First-principles data

[DFT-r2SCAN] Sn2Ag5Zr in Pmm2, no. 25: formation energy = 0.0 eV per atom
[DFT-r2SCAN] Pb3Mg3S2Se4 in P4mm: mean atomic volume = 25 Å^3/atom